crystal  system  theory  remark  result
slab model of the orthorhombic Pbcn HfO2 (100) surface (free-standing, 6 cation layers)  Miller indices referred to a 4.9 × 5.7 × 5.2 Å cell, 1 H2O adsorbed per 30 Å² surface cell on each side  r2SCAN on r2SCAN+rVV10 geometries  the same calculation in r2SCAN+rVV10 missed its lab check  surface formation energy (mean of both faces, relative to the crystal and free H2O at 0 K) 0.96 J m-2; mean H2O uptake energy per molecule, relative to the adsorbate-free film (negative if downhill) -2.139 eV
vacuum-separated ZrO2 (001) slab containing 6 cation planes and constructed from the tetragonal structure (space group P42/nmc)  (a, b, c) = (3.6, 3.6, 5.2) Å for indexing, 2:1 F-for-O exchange on both faces, 2 O replaced per face per 26 Å² cell  LDA on r2SCAN+rVV10 geometries  not checked against measurements; it may have no barrier to the lower form; only metastable  surface formation energy (mean of both faces, relative to the crystal and free HF and H2O at 0 K) -1.02 J m-2; excess energy over the bulk monoclinic (P21/c) polymorph and free HF and H2O molecules at 0 K -219.5 meV per cation; E_sub per substitution of 2 F for one O on the pristine slab, using HF and producing H2O (negative when energetically favoured) -2.165 eV; magnitude of the vacuum-level offset between the two faces 0.03 eV
vacuum-separated Hf0.5Zr0.5O2 (111) slab containing 2 cation planes and constructed from the non-centrosymmetric orthorhombic structure (space group Pca2_1)  c as the polar axis, Hf layers alternating with Zr layers, 45 Å² surface cell with 4 H2O added to each side and 1 H⁺ removed from the positive side and placed on the negative side  r2SCAN on r2SCAN+rVV10 geometries  not checked against measurements  surface formation energy (mean of both faces, relative to the crystal and free H2O at 0 K) -0.30 J m-2; relative energy ΔE taking the bulk m-phase (P21/c) and isolated H2O at 0 K as zero -161.5 meV per cation; polymorph energy of the bulk from which the slab was cut, measured from the monoclinic (P21/c) bulk 54.6 meV per cation; energy change per cell on H2O uptake, relative to the bare film (negative if favourable) -9.094 eV